Simulation summary

Crystal	Case	Functional	Remark	Angle between two H–Si bonds at the central hydrogen atom [°]
4H-SiC	oxygen–hydrogen defect pair (O_C–Hᵢ), 4H polytype, charge +1, C1 symmetry, atom: the defect's H, with 2 Si as neighbours	DFT (r2SCAN)	the structure may be metastable in r2SCAN	174